We ran hybrid DFT (HSE06) on tetragonal AuZn2Ga(110) (P4/mmm) (7.4 Å slab) (remark: doubtful: it includes the strain energy of another functional's geometry) and found that its E_surf is 0.42 J/m^2.

We ran DFT (r2SCAN) on In substituting for Na (6-fold site) in hexagonal Na2AuSn3 (P63/mmc) (1 in every 8 substituted) and found that its energy of substitution is 1.22 eV.

When Ga substituting for Zn (site 2 of 2) in PtCu3Zn4 (Pmma) (1 in 16) is calculated with MS-PBEl (remark: doubtful: it includes the strain energy of another functional's geometry), the energy of substitution is -0.14 eV.

We ran DFT-PBEsol on Ge substituting for In in cubic UNi4In (F-43m) (1 in every 4 substituted) (remark: doubtful) and found that its spin polarization ratio near the Fermi energy is 33.03 % and its M_tot per cell is 2.303 Bohr magnetons.